DFT results

## fourfold vacancy beside Sc and Y in polar HfO2 at Δμ(O) = −2 eV
VASP (HSE06 single points, Freysoldt) results
remark: Fermi level 2 eV below the conduction edge
formation energy E_f: 2.26 eV